{"compound": "Al2O3: α-Al2O3 with 1 N added and 3 O removed, in charge state +1, structure 20fed7", "method": "PBEsol", "energy from the start [eV]": -0.32}
{"compound": "MoSe2: monolayer MoSe2 with 3 H added and 2 Se removed, structure 228624", "method": "PBEsol", "energy from the start [eV]": -2.90}
{"compound": "Si: the Si(001) surface with 1 P and 1 H added, structure 77c545", "method": "PBEsol", "energy from the start [eV]": 0.51}
{"compound": "polar orthorhombic HfO2 in the +1 charge state with 1 Hf removed and 1 O, 1 Y and 2 H added (configuration 959893)", "method": "r2SCAN", "energy from the start [eV]": -0.57}
{"compound": "GaN: GaN with 3 N removed, in charge state +2, structure 4b7682", "method": "r2SCAN", "energy from the start [eV]": -0.12}
{"compound": "Ru: the Ru(0001) surface with 1 B and 2 C added, structure 36ab89", "method": "PBEsol", "energy from the start [eV]": -1.20}
{"compound": "ZrO2: monoclinic ZrO2 with 1 H added, in charge state +1, structure c6d3de", "method": "PBEsol", "energy from the start [eV]": -0.69}
{"compound": "InSe: monolayer InSe with 2 O added and 1 Se removed, structure 4deeea", "method": "PBEsol", "energy from the start [eV]": 0.22}